Calculated properties

r2SCAN+rVV10 run on Al2O3-B2O3 glass (26 mol% B2O3, balance Al2O3) (remark: a learned potential made the glass) finished: electronic dielectric constant = 2.71, static relative permittivity = 7.07
r2SCAN+rVV10 run on Ge36Se25As20Te19 glass (remark: a learned potential made the glass) finished: electronic dielectric constant = 12.7, static relative permittivity = 18.9